Simulation summary

At the PBE level, Pb₂GeSiO₈ (#6) (keeping the Sn₂GeSiO₈ lattice) shows a calculated smallest direct gap of 0.662 eV.